DFT results

Q: What does HSE06 on r²SCAN geometries give for an H atom (of a hydroxyl; nearest O at 0.979 and 1.89 Å; its O has Zn at 2.02 Å (which has 5 O), Zn at 2.08 Å (4 O), In at 2.39 Å (6 O)) at interstitial H (charge +1; as a hydroxyl; nearest metals Zn at 2.4 Å, Zn at 2.5 Å, Zn at 2.5 Å, In at 2.7 Å and Ga at 2.9 Å) in amorphous form of InGaZnO4 (remark: such values missed their lab check, which had only other elements; a learned potential made the glass)?
A: The quadrupole coupling C_Q of ²H is 0.252 MHz and the field-gradient asymmetry η is 0.04.